DFT results

Formula & Symmetry & Method & Result & experiment \\
\hline
Ni$_3$Pd$_5$ & No. 123 & r²SCAN & mass density 10.92 g/cc; signed distance to the hull of all other phases (positive above) 37 meV atom⁻¹; atomization energy per atom 4.29 eV atom⁻¹; total density of states (TDOS) at E$_F$ 0.95 per eV per atom & - \\
CoAsS & Pmn21 & r²SCAN & mass density 6.25 g/cc; signed distance to the hull of all other phases (positive above) -68 meV atom⁻¹; atomization energy per atom 4.00 eV atom⁻¹ & CoAsS (cobaltite, Pca21): density = 6.1 g/cm³ (298 K) \\